* Sr2SnGe2 [P4/mbm], neutral antisite germanium on the tin sublattice, 30 atoms per supercell, pure elements as reference: PET-MAD-S 1.6 (machine-learned potential) (remark: doubtful: the cell's symmetry or starting geometry may have kept it from a lower structure) defect formation enthalpy ΔHf 0.56 eV
* Pb2CdS3(001) slab [Immm], 12.1 Å thick film: HSE06 ionization potential (IP) 4.88 eV